[r2SCAN+rVV10] ordered Sc0.5Al0.5N [I4_1/amd, no. 141]: volume per atom = 10 Å³ per atom
[DFT (r2SCAN)] MgBe2ZnS4 [P-42m, no. 111]: static dielectric constant κ = 8
[HSE06+D3] SrO4Br2 [Ccce], on the lattice of SrO4Cl2: nearest-neighbor distance averaged over all atoms = 1.834 Å, Br-site bond length averaged over the 2 nearest neighbours = 1.709 Å
[LAK] KLi2SeCl [I4mm]: conduction-band effective mass = 0.47 m_e
[PET-MAD-S 1.6+D3(BJ) (machine-learned potential)] ordered In0.875Al0.125Sb [F-43m, no. 216]: isotropic average of the lattice thermal conductivity tensor at 300 K = 10.36 W/m·K, mean κ_lat of the monoisotopic crystal at T = 300 K = 10.41 W/m·K
[MACE-MPA-0 (machine-learned potential)] PdAg [P-6m2]: volume per atom = 17 Å³ per atom
[DFT (PBEsol)] Zr2AuZn [P4mm, no. 99]: B0 = 128 GPa
[vdW-DF3-opt1] Sc2RuPt [P4/mmm]: calculated bandgap energy = 0.0 eV
[HSE12s+SOC] In3Al4As7 [R3m, no. 160]: calculated direct band gap = 1.401 eV
[HSE12s] Pt2Mo-type VNi2 [Immm], +0.8% biaxial strain in the (010) plane: DOS near EF (about ±0.2 eV) = 0.631 states/eV per atom, mean Fermi speed = 4.856 10⁵ m/s, E_strain = 0.887 meV/atom, mean in-plane stress σ∥ (positive = tensile) = 1.700 GPa
[DFT (PBEsol)] Rb2PtO2 [Immm, no. 71] (remark: without LO-TO splitting): top zone-centre optical mode = 530 cm^-1
[DFT (PBEsol)] FeGa2S4 [P-42m] (remark: not the ground state): net magnetization = 0.6 μ_B/atom
[DFT (PBEsol)] InVO2 [R-3m, no. 166]: net magnetization = 0.4 μ_B/atom
[DFT (PBEsol)] NbCoSi [F-43m, no. 216], +4.5% uniaxial strain along [111] (remark: doubtful): mean clamped-ion dielectric constant = 23.16, isotropic average of the lattice thermal conductivity tensor at 300 K = 30.06 W/m·K, lattice thermal conductivity κ⊥ (normal to c) at 300 K = 30.85 W/m·K, phonon thermal conductivity along the c-axis at 300 K = 28.50 W/m·K, mean κ_lat of the monoisotopic crystal at T = 300 K = 30.21 W/m·K, isotropically averaged refractive index n(λ → ∞) = 4.812
[DFT (PBEsol)] TaNb3Ni4Ga4 [P-43m]: volume per atom = 15 Å³ per atom
[OFR2] PdAuIn2 [Fm-3m, no. 225]: volume per atom = 18 Å³ per atom